Computed values

We ran AM05 on AgCuCdSiS4 (#82) and found that its harmonic average of the effective mass of holes over crystal directions is 0.492 m0.
When trimagnesium diphosphide (#12) is calculated with SOGGA11, the harmonic average of the effective mass of holes over crystal directions is 0.472 m0.
When brookite titanium(IV) oxide (+2.25% shear deformation between [010] and [001]) is calculated with GGA-PBEsol, the harmonic average of the effective mass of holes over crystal directions is 1.478 m0, the total energy per atom referenced to zero strain is 1.451 meV/atom and the shear stress τ is 1.937 GPa. Experimentally, unstrained TiO2 (anatase, I41/amd) has a hole mass of 0.8 m_e.
We ran mBJ on SiC2N4 (#224) (ε_biax = +2% in the (001) plane) (remark: doubtful) and found that its harmonic average of the effective mass of holes over crystal directions is 1.137 m0.
We ran r²SCAN on CdI3 (#5) (+2.4% (100) biaxial strain, out-of-plane dimension fixed) and found that its harmonic average of the effective mass of holes over crystal directions is 1.673 m0, its median energy of optical excitations is 5.354 eV, its total energy per atom referenced to zero strain is 1.393 meV/atom and its average in-plane stress (tensile positive) is 0.267 GPa.
We ran r²SCAN on burnt lime (#194) and found that its harmonic average of the effective mass of holes over crystal directions is 0.858 m0 and its median energy of optical excitations is 9.111 eV.
When CH3F2NOS (#2) is calculated with HSE06+D3(BJ) (remark: doubtful), the harmonic average of the effective mass of holes over crystal directions is 6.549 m0.
We ran rev-vdW-DF2 on zinc monosulfide (#63) (remark: doubtful: the gap is so narrow that the bands may be inverted) and found that its harmonic average of the effective mass of holes over crystal directions is 0.423 m0. When ZnS (phase not stated) is measured, the hole mass is 0.57 m_e (weighted average).
We ran r2SCAN+D3(BJ) on zirconium(IV) molybdate (#12) ([001] axis strained by +1.6%, remaining dimensions unchanged) and found that its harmonic average of the effective mass of holes over crystal directions is 2.270 m0, its total energy per atom referenced to zero strain is -0.023 meV/atom and its uniaxial stress (tension positive) is 0.285 GPa.
We ran GGA-PBEsol on Zn6SSe2Te3 (#6) (ε_biax = -3% in the (001) plane) and found that its harmonic average of the effective mass of holes over crystal directions is 0.213 m0, its total energy per atom referenced to zero strain is 17.84 meV/atom and its average in-plane stress (tensile positive) is -3.891 GPa.
When C4H16Cl6N2Pt (Immm) (-1.6% uniaxial strain along [100]) is calculated with r2SCAN+rVV10 (remark: doubtful), the harmonic average of the effective mass of holes over crystal directions is 4.659 m0.
We ran GGA-PBEsol on KAcFeH6 (P3m1) (remark: doubtful) and found that its harmonic average of the effective mass of holes over crystal directions is 8.123 m0.
We ran r²SCAN on Lu2Cu2SrPbS6 (Amm2) (-0.75% uniaxial strain along [100]) (remark: doubtful) and found that its harmonic average of the effective mass of holes over crystal directions is 1.371 m0.
We ran vdW-DF-C09 on FeN3O3Br (#186) (P = 1 GPa) (remark: doubtful) and found that its harmonic average of the effective mass of holes over crystal directions is 3.958 m0.
We ran rVV10 on LaYH2I4 (#12) (at the lattice parameters of LaScH2I4) (remark: doubtful: the result may have an error that comes from the set-up or the analysis) and found that its harmonic average of the effective mass of holes over crystal directions is 2.593 m0.
We ran BEEF-vdW on SnGeSi4N8 (I-4) and found that its harmonic average of the effective mass of holes over crystal directions is 1.614 m0, its Voigt–Reuss–Hill shear modulus is 115.5 GPa, its isotropic Young's modulus in the Voigt–Reuss–Hill (VRH) scheme is 293.4 GPa, its elastic tensor component C11 is 324.8 GPa and its elastic tensor component C12 is 162.0 GPa.